DFT results

Crystal & Space group & Theory & Plasma frequency [eV] & Rms Fermi velocity [×10⁵ m/s] & Resistivity times mean free path [×10⁻¹⁶ Ω m²] & Lowest plasma frequency [eV] & Highest plasma frequency [eV] & Resistivity times mean free path along best axis [×10⁻¹⁶ Ω m²] \\
\hline
trigonal P₇Rh₁₂Sr₂ & #147 & r2SCAN & 2.11 & 1.99 & 25.0 & 1.93 & 2.41 & 20.4 \\